DFT results

crystal & symmetry & case & functional & remark & result \\
\hline
H-terminated Ge(100)-(2×1) (one H per dimer atom) & - & etch step F2(g) → 2 F (together on a further Ge), with the surface's Ge-Ge parted (the first reaction of F2 near the Ge-Ge dimer bond of (*Ge)2(*GeH)GeF), simulation box with 1.28 nm² in-plane area & r2SCAN+rVV10 & a state is metallic, and so sensitive to the k-mesh; a state may be no true minimum; a structure isn't fully relaxed & vibrational zero-point correction to ΔE_ads of the unreacted molecule 0 eV \\
unpassivated (001) face of β-Mo2N & - & ordered monolayer of the carboxylic acid C19H38O2 (R-COOH → RCOO* + ½ H2, R = octadecyl), 2-molecule cell, 3.69 molecules/nm² & BEEF-vdW on rev-vdW-DF2 geometries & this kind of calculation missed its lab check; r2SCAN+rVV10's magnetism here may be an artefact; such changes were mostly too negative & ΔWF upon coating -0.73 eV \\
hexagonal La2O3 & - & O self-interstitial, total spin moment of 0 μB in the 0 charge state and 1 μB in the -1 charge state, with a metastable structure in the 0 charge state & HSE & a lower electronic state was found; one charge is never the lowest (negative U); one vibration describes it poorly; from an extrapolated curve; such values missed their lab check & dimensionless Huang–Rhys coupling constant S for the defect relaxing in charge state -1 from its charge 0 geometry 230 \\
β-Si3N4 & P63/m & Mg on Si's site next to Ti on Si's site, charge -1, spin 1/2, about C1 symmetry, nucleus: Si with 4 N at 1.72 to 1.74 Å, 1.74 Å from the atom with the most spin, the higher in isotropic coupling's size of 2 such & HSE & the isotropic part lacks core polarization & isotropic hyperfine interaction with the ²⁹Si nucleus 28.9 MHz; ²⁹Si dipolar hyperfine coupling T (A∥ = a_iso + 2T) 0.25 MHz \\
wurtzite AlN & P63mc & C on N's site next to Ti on Al's site, charge -1, spin 1/2, about Cs symmetry, nucleus: Al with 4 N at 1.85 to 1.90 Å, 3.14 Å from the atom with the most spin, mean of 2 alike & r2SCAN on HSE06 geometries & the sign means little, as η is near 1 & e²qQ/h of ²⁷Al 2.77 MHz \\
amorphous InGaZnO_x (In/Ga/Zn molar ratio 1/1/4) & - & O atom (bonded to 1 Ga and 2 Zn; 3.10 Å from the defect) at an O vacancy (charge 0; the missing O was bonded to 1 In, 1 Ga and 2 Zn; nearest metals Ga at 1.6 Å, Zn at 1.7 Å, In at 2.1 Å, Zn at 2.6 Å and Ga at 3.3 Å) & r²SCAN & such values missed their lab check; a learned potential made the glass & ¹⁷O quadrupolar coupling constant C_Q 5.36 MHz; quadrupolar asymmetry parameter η_Q 0.84 \\
In-Ga-O in the amorphous phase (In:Ga at. ratio 2:1) & - & In atom (bonded to 6 O; 3.89 Å from the defect) at an O vacancy (charge +2; the missing O was bonded to 4 In; nearest metals In at 1.8 Å, In at 2.3 Å, In at 2.5 Å, In at 2.8 Å and Ga at 3.5 Å) & r²SCAN & not checked against measurements; a learned potential made the glass; includes a lasting rearrangement of the glass; without the cell's charged background, about 0.2 eV higher per unit of positive charge; with the core hole its sign may differ & In 1s binding energy shift in the initial-state approximation, relative to the In mean in the pristine film 0.18 eV; In 1s BE shift (initial state only, same atom, defective minus pristine) -0.07 eV \\
[Ce(HSO4)(H2O)8]³⁺ dissolved in water & - & tricapped trigonal prismatic, singlet, ligand bound by 1 sulfuryl O, protonated at sulfuryl O; ligand, in any protonation state: sulfate & B3LYP-D4/C-PCM with no outer waters & - & maximum harmonic vibrational wavenumber 3820 cm⁻¹ \\
rhombohedral Sb2Te3 & - & Ti interstitial defect & HSE & an unsure finite-size correction; a lower state may be missing; a charge may not be stable; this method missed its lab check on levels & zero-phonon line (ZPL) for electron capture at q = +3 0.30 eV \\
Hf0.5Zr0.5O2 (polar orthorhombic Pca2₁) doped with Mg on 6.25% of the cation sublattice and charge-balanced by vacancies on 3.12% of O sites & - & (111) film, +2% biaxial strain, one Hf15Zr15Mg2O62 SQS & r2SCAN+rVV10 & - & average Bader charge of Mg 1.76 e \\
clean InP(110) & - & reaction AsH2C(CH3)3(g) → AsHC(CH3)3* + H* (dissociative adsorption; AsHC(CH3)3 goes to the In atom and H to the P atom) at two top atoms that face each other across a trough (bare In and bare P), 1.47 nm² cell & RPBE//r2SCAN+rVV10 & not checked against measurements & binding energy of the reactant to the surface (negative if bound) -0.12 eV; reaction energy ΔE (separated reactants → product) -0.01 eV \\
amorphous GeSe & - & reaction Ge-Se + HF → Ge-F + H-Se of one molecule with one Ge-Se bond, at one 2.4 Å bond picked as typical, with the attacked Ge bonded to 4 Se, and the leaving Se to 2 Ge at an angle of 98° to the bond & r2SCAN on r2SCAN+rVV10 geometries & barely checked against measurements; a learned potential made the glass; probably about 0.2 eV too low, to judge by coupled cluster on molecules; the highest of 2 saddles & E_TS (vs. free gas + empty glass) 1.26 eV; activation energy E_a from the lowest-energy pre-reaction state at the bond 1.37 eV \\
cobalt substituting for copper at the coincidence interface of Al-terminated θ-phase CuAl2(001) with TiN(001) & - & substituting for Cu 2.2 Å from the interface plane, one solute atom per 0.72 nm², matched at 1:4 surface cells, rotated by 0°, TiN strained by 0.3% and 0.3% & r²SCAN & not checked against measurements; an idealized interface, with no sites tried inside the TiN & E_seg relative to a substitutional site in bulk CuAl2 (negative if bound) -0.44 eV \\
Ta substituted for a single top-layer atom at the (0001) face of ferromagnetic Co & - & - & rev-vdW-DF2 & this method missed its lab check on pure metals & incorporation energy of Ta in place of Co with respect to crystalline Ta and ferromagnetic crystalline Co -0.02 eV; E_segr from a like site at 4.0 Å depth to this site (negative if exothermic) -0.03 eV \\
beta-Ga2O3 & - & Ti replacing Ga next to a missing Ga atom, charge +1, spin 1/2, on the Ga site with 4 O at a mean 1.84 Å and the Ga site with 4 O at a mean 1.84 Å, about C2 symmetry, nucleus: O with 4 Ga at 1.88 to 2.10 Å, 2.79 Å from the atom with the most spin, mean of 2 alike & HSE & the ground state is unsure; may be spin-contaminated & oxygen-17 hyperfine interaction tensor eigenvalue closest to zero 0.90 MHz; intermediate-magnitude principal value of the ¹⁷O hyperfine tensor 0.97 MHz; largest-magnitude principal value of the ¹⁷O hyperfine tensor -11.2 MHz; core contribution to the ¹⁷O Fermi contact term 3.12 MHz \\
Ga-Zn-O in the amorphous phase (Ga:Zn at. ratio 5:1) & - & O atom (neighbours Ga at 1.82 Å (which has 4 O), Ga at 1.85 Å (3 O), Ga at 1.86 Å (5 O); 2.46 Å from the defect) at an O vacancy holding one H (charge -1; as H on metal; the missing O was bonded to 3 Ga; nearest metals Ga at 1.5 Å, Ga at 1.5 Å, Ga at 1.8 Å, Ga at 3.3 Å and Ga at 3.5 Å) & LAK on r2SCAN geometries & such values missed their lab check; a learned potential made the glass; metals trap two of the electrons; the sign means little, as η is near 1 & ¹⁷O quadrupolar coupling constant C_Q 4.30 MHz; quadrupolar asymmetry parameter η_Q 0.97 \\